DFT results

compound & symmetry & case & theory & remark & result \\
\hline
cubic Rh$_{7}$In & Fm$\bar{3}$m & neutral V$_{In}$ defect, 32-site supercell, μ_In at the In-rich limit & DFT-PBEsol & - & defect formation energy 2.5 eV \\
TiAl2 & I41/amd & Hg substituting for Al (next to 6 Al and 6 Ti), 1 in 16 & DFT (r2SCAN) & - & lattice constant a 3.975 Å; cell length c 24.18 Å; avg. dopant–NN distance (12 neighbors) 2.851 Å; ΔV$_{atom}$/V$_{atom}$ 1.339 % \\
orthorhombic Ca$_{3}$Sn$_{2}$O$_{7}$ & Cmc2$_{1}$ & N$_{O}$ defect (next to 2 Ca and 2 Sn), sublattice concentration 1/14 & optB88-vdW & - & calculated E$_{gap}$ (HOMO-LUMO) 0.675 eV \\
IrSn2 & Fm-3m & - & BEEF-vdW & - & DOS near E$_{F}$ (about ±0.4 eV) 0.445 states/eV per atom \\
orthorhombic Hf$_{2}$SSe$_{3}$ & Pmn2$_{1}$ & two-dimensional structure, 1 monolayer & DFT (LDA) & - & conduction-band effective mass 0.33 m_e \\
trigonal HgSbAs(11$\bar{2}$0) surface & P3m1 & 21.8 Å thin film & r2SCAN+SOC & doubtful: it includes the strain energy of another functional's geometry & surface energy 0.2 J m⁻² \\
Fr2PtH2 & I4/mmm & Rh substituting for Pt, 1 in 5 & hybrid DFT (HSE06) & doubtful: it includes the strain energy of another functional's geometry & energy of substitution 1.7 eV \\
hexagonal Ti$_{3}$Ir$_{2}$In$_{3}$(10$\bar{1}$0) surface & P$\bar{6}$2m & 6.3 Å thin film & r2SCAN+SOC & doubtful: it includes the strain energy of another functional's geometry & surface energy 2.0 J m⁻² \\
TlCr5S8 & C2/m & neutral Cr vacancy (site 3 of 3), 28-atom cell & PBEsol+DMFT & not the ground state & long-time d-shell moment in the paramagnet (maximum over sites) 3.005 μB; max. instantaneous d moment 3.251 μB \\
SrGaAlSe₄ & P4/nbm, No. 125 & (100)-oriented surface, slab thickness = 11.5 Å & r2SCAN+D3(BJ)-ATM & - & electron affinity χ 3.7 eV \\
orthorhombic PtAuB$_{2}$ & F222 & - & HSE12s & - & DOS near E$_{F}$ (about ±0.4 eV) 0.235 states/eV per atom \\
trigonal Mo$_{3}$S$_{3}$Se$_{2}$Te & P3m1 & - & rVV10 & - & calculated E$_{gap}$ (HOMO-LUMO) 0.000 eV \\
WO3 & P-421m & Ge substituting for W, 1 in 8 & hybrid DFT (HSE06) & - & calculated E$_{gap}$ (HOMO-LUMO) 1.603 eV; total magnetization of the cell 2 μB; maximum site-projected spin moment 0.816 μB \\
orthorhombic CdZn$_{4}$Se$_{4}$Te & Imm2 & - & HSEsol & - & conduction-band effective mass 0.11 m_e \\
rhombohedral Ta$_{3}$V$_{2}$C$_{5}$ & R$\bar{3}$m & neutral Vac$_{C}$ defect (next to 6 V), periodic cell with 40 atoms & hybrid DFT (HSE06) & - & DOS near E$_{F}$ (about ±0.4 eV) 0.336 states/eV per atom \\
monoclinic Y$_{5}$ScSb$_{6}$ & C2/m & Sn$_{Sb}$ defect (site 2 of 2), sublattice concentration 1/18 & hybrid DFT (HSE06) & - & energy of substitution 1.6 eV \\
trigonal Cd$_{2}$ZnSe$_{3}$ & P31m & As$_{Se}$ defect (next to 3 Cd and 1 Zn), sublattice concentration 1/18 & hybrid DFT (HSE06) & doubtful: it includes the strain energy of another functional's geometry & energy of substitution 2.5 eV \\
orthorhombic PrPdGa(010) surface & Pnma & 4.5 Å thin film & DFT-PBEsol & - & DOS near E$_{F}$ (about ±0.2 eV) 2.813 states/eV per atom; DOS spin polarization near E$_{F}$ 66.31 %; maximum site-projected spin moment 2.200 μB \\
orthorhombic URuB$_{4}$(010) surface & Cmmm & 4.7 Å thin film & DFT (r2SCAN) & - & surface energy 2.9 J m⁻² \\
La6IrRhO14 & C2/m & - & MACE-MPA-0 (machine-learned potential) & - & E$_{f}$ -2.8 eV per atom \\
Cs2AgBiI6 & Fm-3m & - & HSE06@PBE & - & calculated bandgap energy 1.4 eV \\
Ta5Se4 & I4/m & - & DFT (r2SCAN) & - & mass per unit volume 12.12 g/cm³; mean nearest-neighbour distance 2.635 Å; lattice constant a 9.937 Å; cell length c 3.387 Å; average distance between Ta and its 7 nearest neighbours 2.750 Å \\
Y2ScCu3 & P4/mmm & (101) surface, 15.9 Å film & SOGGA & - & vacuum work function 3.4 eV \\
monoclinic AgAuS & P2$_{1}$/m & Te$_{S}$ defect, sublattice concentration 1/12 & DFT (LDA) & doubtful: it includes the strain energy of another functional's geometry & energy of substitution 0.5 eV \\